| crystal | space group | system | functional | remark | formation energy per atom [eV per atom] |
|---|---|---|---|---|---|
| Mo₂IrCo | P4/mmm | - | BLYP | doubtful: it includes the strain energy of another functional's geometry | -0.09 |
| V₅RuGe₂ | P4̄m2 | - | DFT (PBEsol) | - | -0.48 |
| LiRhSi2 | P21/m | - | PET-OMat-S (machine-learned potential) | doubtful | -0.44 |
| Ta3WS6 | R3 | - | r2SCAN meta-GGA | doubtful: it includes the strain energy of another functional's geometry | -0.91 |
| Ti2GeN | P63/mmc | - | r2SCAN meta-GGA | - | -1.32 |
| Li₂MgY₃S₆ | C2/m | - | PET-OMat-S (machine-learned potential) | - | -1.82 |
| Ni₅B₂ | Cmmm | FM spin arrangement | r2SCAN meta-GGA | - | -0.10 |
| TaPtTe₄ | P2/m | - | DFT-LDA | doubtful: it includes the strain energy of another functional's geometry | -0.21 |
| LaHfSbO₆ | P312 | - | MS1 | - | -2.88 |
| Ru₃CoAl₄ | Cmmm | - | DFT (PBEsol) | - | -0.63 |
| NbCu₃ | Pm3̄m | - | r2SCAN meta-GGA | doubtful | 0.35 |
| C₈H₁₀N₂Se₆ | P1 | - | DFT-LDA | doubtful: it includes the strain energy of another functional's geometry | 0.14 |
| Hf₅NbC₃ | P31m | - | r²SCAN+D3(BJ)+SOC | - | -0.73 |
| Nb₃AlN₂ | P6₃/mmc | - | HSE06 hybrid DFT | - | -0.85 |
| Mg2Cd2ZnS5 | R3m | - | r2SCAN meta-GGA | - | -1.07 |
| Ba₄Hf₃TiO₁₁ | P4mm | - | r2SCAN meta-GGA | - | -3.43 |